a mean-field microkinetic model on r2SCAN+rVV10//rev-vdW-DF2 (worse than guessing on published processes) predicts that thermal ALD of ScSi on Sc/Si-terminated ScSi(010) (axes c < a < b) from ScCp3, then SiH3Cl (doses: 10 Pa for 2 s then 100 Pa for 10 s, with 5 s purges) (remark: this model missed its lab check; the model has no silicide that is richer in Si; the precursor already loosens a ligand as it lands; the model has no sink for the precursor's carbon, so any that stays limits growth; no growth of ScSi; that may be false, as this functional puts deposition too far uphill) has a net per-cycle Sc growth at 100 °C of 0.00 atoms/nm².
ωB97X-D3(BJ) predicts that the transition state of the gas-phase protolysis VOCl3 + N2H4 → VO(NH2NH)Cl2 + HCl (singlet path) has a modulus of the imaginary frequency ω‡ of 32 1/cm, a r(Cl–H) for the extra bond linking the two reactants of 1.96 angstrom, a Mayer bond order of the additional Cl–H bond between the two reactants of 0.27 and a Hirshfeld partial charge summed over the first reactant's atoms of -0.48 e.
ωB97M-V/SMD//B3LYP-D4 gives the intermediate in the aqueous cleavage of the Si-C bond of SiF3-C2H5 (a cluster model of a low-k film, as made or after a plasma) by OH⁻ (3 further explicit waters, etchant at 1 mol/L, associative path; at this point: adduct) a Si-C WBO (bond to leaving group) of 0.75, a q_IAO(central Si) of 1.91 e, a net atomic charge of the leaving C from IAO population analysis of -0.74 e and a bond order (Wiberg) of the new Si–O linkage of 0.68.
r2SCAN-D4/SMD//B3LYP-D4 predicts that Ge–Si bond oxidation by aqueous H2O2/HCl in the GeH(OH)2-SiH3 cluster model of SiGe (3 further explicit waters, etchant at 1 mol/L, its parts already together, multistep oxidation) (remark: this method missed its lab check; in ωB97M-V/SMD it lies below a neighboring minimum, so is no barrier from that side) has a Gibbs free energy of the first transition state (Si-O bond formation and 2 H transfers) relative to the separated reactants at 25 °C of 43.6 kJ/mol.
DFT-PBEsol gives In4 supported on trimethylsilylated α-cristobalite SiO2(101) with OSiMe3 and OH surface densities of 2.4 and 2.4 nm⁻², respectively (lowest form found, unreacted with the surface) (remark: the same calculation in r2SCAN+rVV10 missed its lab check; may include a change of the surface itself; an atom lies within the surface; the flat form isn't level) a cohesive energy per atom of the adsorbed cluster, including its bonding to the surface, vs. free atoms (positive = bound) of 1.44 eV and an E_2 + E_2 − EN (adsorbed clusters, N the total number of atoms) of 2.27 eV.
HSE06 ΔSCF on r2SCAN+rVV10 geometries gives an O atom (bonded to C, and to Zr of the surface) of intact adsorbed EtCOOH on hydroxylated monoclinic ZrO2(-111) surface (4.5 bridging OH/nm²) (coverage 0.75 per nm²) (remark: its lab check passed, but had no case like this; at best metastable, as a reacted form is lower; a bond of the surface opens) an O 1s core ionization energy (relative to the vacuum level of the surface with no adsorbate, calibrated using one experimental peak) of 536.75 eV and a binding energy offset of the oxygen 1s photoemission peak from the substrate's own peak of 2.11 eV.
DFT-PBEsol gives the solute W on the (0001) surface of Ru (space group P63/mmc) (unreconstructed, with the B step (close-packed, with a triangular microfacet), on the vicinal (01-19) surface with terraces 10.5 Å wide on average, between A and B steps in turn, one W per 8.1 Å of step, with W in place of a top-layer Ru atom at the step's foot) a Δz above the unrelaxed step-edge atoms of -2.04 angstrom, a lateral offset from the unrelaxed step edge toward the lower terrace of 0.82 angstrom and a shortest W-Ru interatomic distance of 2.56 angstrom.
r2SCAN on r2SCAN+rVV10 geometries predicts that an unsupported (101) nanosheet comprising 8 cationic layers of t-HfO2 (P42/nmc) (indexed on a 3.6 × 3.6 × 5.2 Å cell, with 4 H2O taken up on each face per 45 Å² cell) (remark: not checked against measurements; it may have no barrier to the lower form; sensitive to the arrangement of H; only metastable) has an unsigned vacuum potential jump ΔV_vac between opposite faces of 0.00 eV.
DFT (r2SCAN) predicts that Nb segregant at the O-terminated Rh(111)/SiO2(0001) coincidence interface (SiO2 as α-quartz) (substituting on the most open Rh site, one solute atom per 0.81 nm², matched at 13:4 surface cells, rotated by 13.9°, SiO2 strained by -1.5% and -1.5%) (remark: not checked against measurements; an idealized interface, with no sites tried inside the SiO2; may depend strongly on the coverage) has a segregation energy relative to a substitutional site in bulk Rh (negative = favorable segregation) of -0.53 eV.
transition-state theory with Eckart tunneling on CCSD(T)//ωB97X-D3(BJ) predicts that Al(CH3)(OH)2 + H2O → Al(OH)3 + CH4 (gas-phase protonolysis) (remark: the same calculation in ωB97M-V missed its lab check on rates) has a log₁₀[k∞(100 °C)/(cm³ molec⁻¹ s⁻¹)] of -14.1, a log₁₀[k∞(200 °C)/(cm³ molec⁻¹ s⁻¹)] of -14.0, a log₁₀[k∞(300 °C)/(cm³ molec⁻¹ s⁻¹)] of -13.9 and a log₁₀[k∞(400 °C)/(cm³ molec⁻¹ s⁻¹)] of -13.7.
rev-vdW-DF2 predicts that the band of the Si-O stretch of OH bonded to Si (4 modes per cell) at the reacting site after the step O-H* + MoO2Cl2 → O-MoO2Cl* + HCl on OH-modified Si(111) with one Si–OH bond at every surface Si atom (1.2 nm² cell) (remark: not checked against measurements; an idealized termination; the product may have lower forms) has an IR band intensity per simulation cell (electric field along the surface normal) of 47 km/mol.
r2SCAN+rVV10//rev-vdW-DF2 gives solid Cr(C9H10S)(CO)3 (C9H10S has SMILES CC1SCc2ccccc21) (molecular crystal, space group P21, 2 formula units per primitive cell) (remark: the same calculation in rev-vdW-DF2 missed its lab check on differences between like compounds) an E_sub (no ZPE or thermal corrections) of 126.5 kJ/mol and a molar enthalpy of sublimation at T = 298 K of 120.9 kJ/mol.
DFT (r2SCAN) predicts that an O atom (bonded to 3 Ga; 3.82 Å from the defect) at an O vacancy (charge +2; the missing O was bonded to 1 In, 1 Ga and 1 Zn; nearest metals Zn at 2.3 Å, In at 2.4 Å, Ga at 2.6 Å, In at 3.0 Å and In at 3.2 Å) in amorphous InGaZnO_x (In/Ga/Zn molar ratio 2/3/1) (remark: such values missed their lab check; a learned potential made the glass; includes a lasting rearrangement of the glass) has a ¹⁷O NMR quadrupolar coupling parameter C_Q of 4.97 MHz and an EFG asymmetry parameter η of 0.60.
optB86b-vdW on r2SCAN geometries predicts that gold diffusion via vacancies in IrSi (space group Pnma, no. 62) (on Ir's site, paired with a vacancy of Ir, axes b < a < c) (remark: not checked against measurements) has a vacancy–solute binding energy, positive for attraction of 0.04 eV.
HSE06 ΔSCF on r2SCAN geometries gives the gallium-nitrogen pair (Ga_Al–N_O) in sapphire (Al2O3) (charge +3, atom: N with 2 O at 1.49 to 1.51 Å and 3 Al at 2.09 to 2.28 Å, part of the defect) (remark: such values missed their lab check) a ΔEB(N 1s) relative to N_O (q = -1) of 9.00 eV.
HSE06 at r2SCAN's lattice gives a native oxygen interstitial (O_i) in MgO (charge -2, Td symmetry) an average distance between the defect O atom and 4 neighboring Mg atoms of 1.832 angstrom.
r2SCAN ΔSCF on HSE06 geometries gives an N atom (bonded to 3 Si at 1.70 to 1.71 Å; 3.3 Å from the defect's centre; 5.6 Å into the amorphous Si3N4 from the other interface) at a Si dangling bond (backed by three N) (charge -1; 6.9 Å into the amorphous Si3N4 from the interface) in a stack of SiO2/Si3N4 interface (remark: atoms' shifts narrowly missed their lab check; one small model of the interface) a N 1s binding energy shift with respect to the same atom without the defect of -0.63 eV.
DFT (r2SCAN) gives the polar Pca2₁ phase of HfO2 with 12.5 cat.% Al and 6.25 cat.% Mo (stress-free, one quasi-random Hf26Al4Mo2O64 cell, single domain, axis 1 the long one and 3 along the polarization as counted from fluorite) (remark: not checked against measurements) a piezoelectric stress constant e33 of -2.15 C m⁻², a piezoelectric stress constant e31 of -4.02 C m⁻², a piezoelectric stress constant e32 of -1.89 C m⁻², a piezoelectric stress constant e15 of -0.80 C m⁻² and a piezoelectric stress constant e24 of 0.36 C m⁻².
DFT (r2SCAN) predicts that Ga-site Sn at the 90° As-core Shockley partial in GaAs (space group F-43m, no. 216) (Burgers vector 1/6⟨112⟩, line along ⟨110⟩, glide plane (111), core structure: glide set, with the double-period reconstruction, one defect per 16.0 Å of line) has a dNN(Sn), bulk, q = +1 of 2.60 angstrom and a Lowdin charge of Sn, bulk defect in charge state +1 of 0.50 e.
PBEsol on HSE06 geometries gives a substitutional mercury impurity at the germanium site (Hg_Ge) in rutile GeO2 (charge 0, spin 1, about D2h symmetry, nucleus: O with 2 Ge at 1.84 Å and 1 Hg at 2.06 Å, 2.06 Å from the atom with the most spin, mean of 2 alike) an isotropic hyperfine interaction with the oxygen-17 nucleus of -42.5 MHz, an A_dip(¹⁷O) (A∥ = A_iso + 2A_dip) of -14.6 MHz, a CQ(¹⁷O) of 8.90 MHz and a N↑ − N↓ in the atom's Voronoi cell of 0.174 electrons.
transition-state theory on r2SCAN+rVV10 predicts that one adsorbed Sn atom on an Cu(110) substrate (remark: this method missed its lab check on barriers; the prefactor is assumed, and may be tenfold off) has an adatom-surface atom exchange rate per path at 25 °C of 3.1e+06 s⁻¹, an adatom-surface atom exchange rate per path at 100 °C of 4.4e+07 s⁻¹, an adatom-surface atom exchange rate per path at 250 °C of 9.1e+08 s⁻¹ and an adatom-surface atom exchange rate per path at 400 °C of 4.9e+09 s⁻¹.
rev-vdW-DF2 gives the TS for inward diffusion of F at Ti(0001) (1.9 F atoms/nm², between its most stable site on the surface and that up to 2.15 Å deep) (remark: magnetic, but relaxed without spin) a maximum displacement of the host atoms of 0.54 angstrom and a host-lattice strain energy of 0.92 eV.
r2SCAN+rVV10 gives Fe_5/CoSi2(111) (bare, Si-Co-Si-terminated) (lowest heaped or upright form) a shortest intracluster Fe–Fe distance of 2.28 angstrom, a minimum distance to surface Si atoms of 2.30 angstrom, a sum of the Bader charges of the cluster atoms of 0.83 e, a net spin magnetization of the cluster by Hirshfeld partitioning of 14.1 μ_B and an adhesion energy relative to the free cluster frozen in its supported geometry (positive = bound) of 13.49 eV.
LC-ωPBE-D3(BJ)/SMD//B3LYP-D4 predicts that the aqueous cleavage of the Ge-O bond of GeF3-OGe(OH)3 (a cluster model of GeO2) by HF with H3O⁺ (3 further explicit waters, etchant at 1 mol/L, its parts already together, associative path) (remark: this method missed its lab check) has a Gibbs free energy of association of the separated reactants into the reactant complex at 25 °C of 29.3 kJ/mol.
DFT (r2SCAN) gives a freestanding 0.46-nm-thick (010)-oriented thin film of RhSi (space group Pnma, no. 62) (3 atomic layers) (remark: magnetic here, unlike the bulk, perhaps spuriously; functionals differ widely on its moments) a max. site magnetic moment of 0.31 μ_B, a minimum local magnetic moment (negative if antiparallel to the largest) of 0.00 μ_B and a summed site magnetic moments Σm_i per 12-atom cell of 1.28 μ_B.
HISS predicts that a missing Si atom close to the Si2N2O/Si(001) heterointerface (5.0 Å into the Si from interface 2, at a site bonded to 4 Si) (remark: one site in one model; a nearby site is lower; a lower state of another sort isn't counted; its rebonding leaves an atom further out short of a bond; not converged with the cell's size; the same calculation in HSE06 missed its lab check) has a disproportionation energy U_eff for 2 D^q → D^(q+1) + D^(q−1), q = +1 of 0.19 eV and a disproportionation energy U_eff for 2 D^q → D^(q+1) + D^(q−1), q = 0 of 0.91 eV.
ωB97M-V//ωB97X-D3(BJ) gives the gas-phase dissociative electron attachment e⁻ + Hf(SiCl3)(NMe2)3 → Hf(NMe2)3⁻ + SiCl3 (remark: not checked against measurements) a thermodynamic threshold (T = 0 K) of 3.55 eV.
HSE06 ΔSCF on r2SCAN geometries predicts that an In atom (with a share of the trapped electrons; neighbours O at 2.21, 2.23, 2.27 and 2.42 Å; nearest metal Zn at 2.75 Å; 1.99 Å from the defect) at an O vacancy holding one H (charge -1; as H on metal; the missing O was bonded to 1 In and 3 Zn; nearest metals Zn at 1.3 Å, In at 2.0 Å, Zn at 2.1 Å, Zn at 2.3 Å and Zn at 3.1 Å) in amorphous In-Zn oxide (In:Zn = 1:3) (remark: not checked against measurements; a learned potential made the glass; it may ionize in a larger cell; metals trap two of the electrons, and in HSE06 such forms are almost never as stable as charge +1; without the cell's charged background, about 0.2 eV higher per unit of positive charge) has an In 3d core-level shift (CLS) from the mean In binding energy in the pristine film of -0.31 eV.
HSE06 on r2SCAN+rVV10 geometries gives Mg and Sn co-doped wurtzite AlN (25% and 25% of cation sites, respectively) (stress-free, one quasi-random Al24Mg12Sn12N48 cell) (remark: this method missed its lab check) a calculated bandgap (counting any defect levels) of 2.1 eV.
HSE06-D3(BJ)//r2SCAN+rVV10 predicts that the etch step (*C)3CH + Cl(g) → (*C)3C• + HCl(g) (Cl• taking H) on hydrogen-terminated diamond(111), one H atom per top C (0.88 nm² cell) (remark: not checked against measurements; its electronic state is in doubt; the gas has taken charge in one state, which semilocal DFT tends to put too low; without the halogen atom's spin-orbit coupling) has an adsorption energy E_ads prior to reaction, with negative values for exothermic adsorption of -0.78 eV.
harmonic transition-state theory on rev-vdW-DF2 gives CH3OH(ads) → CH2OH(ads) + H(ads) on Ir(111) at a Cl precoverage of 7.8 nm⁻² (1.03 nm² cell) (remark: this method missed its lab check on clean surfaces' barriers; the layer rearranges into a higher form than its reference, and a lower one may exist; the barrier may be too high, as the path starts above the reactants' lowest state; the search may have missed a lower arrangement of the layer) a lg(k_fwd/s⁻¹) at 200 °C of 3.0, a lg(k_fwd/s⁻¹) at 300 °C of 4.8, a lg(k_fwd/s⁻¹) at 400 °C of 6.1 and a lg(k_rev/s⁻¹) at 300 °C, site-normalised, unit coverages of 9.2.
harmonic transition-state theory on rev-vdW-DF2 predicts that the transformation of surface-bound Hf(NH2)F3 into surface-bound Hf(HF)(NH)F2 on the hafnium/nitrogen-terminated (100) face of HfN (remark: this method missed its lab check on barriers; probably too high; no saddle, and the path may rise further) has a lg(k_fwd/s⁻¹) at 200 °C of -15.9, a lg(k_fwd/s⁻¹) at 300 °C of -10.5, a lg(k_fwd/s⁻¹) at 400 °C of -6.7 and a log₁₀ of the backward rate constant kb (s⁻¹) at 300 °C of 12.2.